Computed values

Calculations on Ca2IrPd7Al2 intermetallic (Pmmm, #47) with r2SCAN meta-GGA (remark: the magnetic order is undecided) yield a net spin moment of 0.00 Bohr magnetons per atom.
With r2SCAN meta-GGA, we obtain for Sc3SbTe (P4/nmm, #129) (remark: the magnetic order is undecided) a net spin moment of 0.00 Bohr magnetons per atom.